Calculated properties

Formula	Symmetry	System	Theory	Result
platinum disulfide	No. 164	-	PBE+D3(BJ)	bulk modulus 62 GPa
Pt₃NiAl₄	No. 146	-1% uniaxial strain along [1-100]	DFT (PBEsol)	energy relative to the unstrained cell 0.943 meV/atom; uniaxial stress, positive in tension -2.170 GPa
PtCu₃Sn₄	No. 10	+2% biaxial strain in the (010) plane	DFT (PBE)	longest distance from Sn to its first shell of neighbours 2.792 Å; strain normal to the (010) plane -2.317 %
Li₂VNbO₆	No. 38	-	MACE-MPA-0 (machine-learned potential)	lowest optical phonon at the zone centre (negative if imaginary) 83.59 cm⁻¹